* Si4C in R-3m: DFT-PBEsol theoretical bandgap 0.00 eV [measured: Si0.8C0.2 (alloy, amorphous): band gap 2.0 eV (film, plasma-deposited from SiH4 and C2H4)]
* Sn5SSe4 in I4/mmm, (001)-oriented surface, 14.8 Å thick: HISS theoretical bandgap 0.36 eV
* Sc4PS4 in I4/m: DFT (LDA) theoretical bandgap 0.00 eV
* Y3Si in Pnma, (010)-oriented surface, 4.5 Å thick: DFT-HSE06 theoretical bandgap 0.00 eV
* ScAuSi in P-6m2, (11-20)-oriented surface, 4.2 Å thick: DFT-PBEsol theoretical bandgap 0.00 eV
* Sc2Ni6Si, (0001)-oriented film, thickness ≈ 11 Å, indices referred to the ordered cell, Fe substituted for the outermost Ni: HISS theoretical bandgap 0.00 eV
* NaHgSe in C2/m, (010)-oriented surface, 13.4 Å thick: HSE12 theoretical bandgap 2.74 eV
* MgAgCuIn in F-43m: DFT-HSE06 theoretical bandgap 0.00 eV
* Ti3Ru in Cmcm, (010) surface, 13.3 Å film: HSE12s theoretical bandgap 0.00 eV
* CaMgAgGa in F-43m, (110)-oriented surface, 7.3 Å thick: HSEsol theoretical bandgap 0.00 eV
* AsSBr in P21/m, two-dimensional crystal, layer count 3: DFT (LDA) theoretical bandgap 1.29 eV [measured: bulk AsSBr (phase not stated): band gap 2.5 eV (thermal gap from conductivity, conductivity versus temperature)]
* Co2PdAl3 in P4/mmm, (110)-oriented surface, 5.9 Å thick: HSE12s theoretical bandgap 0.00 eV
* KNaTl2Cl8 in I-4: DFT-PBEsol theoretical bandgap 2.14 eV
* SrCaInN in Cmcm, (001) surface, 14.8 Å film: r2SCAN+SOC theoretical bandgap 0.00 eV
* BaCoSi in P4/nmm, (100)-oriented surface, 7.8 Å thick: GAM theoretical bandgap 0.00 eV
* MnRhCoSi in F-43m, (110)-oriented surface, 8.1 Å thick: DFT-HSE06 theoretical bandgap 0.00 eV
* V3Cr in P4/mmm, (110)-oriented surface, 6.2 Å thick: DFT-r2SCAN theoretical bandgap 0.00 eV
* La6AuIn2 in P-62m: DFT-HSE06 theoretical bandgap 0.00 eV
* Ta2NbWC2 in P3m1: OFR2 theoretical bandgap 0.00 eV
* LaNiAu2 in Cmcm, (010) surface, 14.6 Å film: HISS theoretical bandgap 0.00 eV
* YScRhPd in Imm2: DFT-HSE06 theoretical bandgap 0.00 eV
* ScSbSe, (110)-oriented film, thickness ≈ 11 Å, indices referred to the ordered cell, Al substituted for the outermost Sc: DFT-HSE06 theoretical bandgap 0.00 eV
* BiSbIn2O6 in R3: HSE12s theoretical bandgap 4.14 eV
* WRu3Si2 in P4/mmm: DFT-HSE06 theoretical bandgap 0.00 eV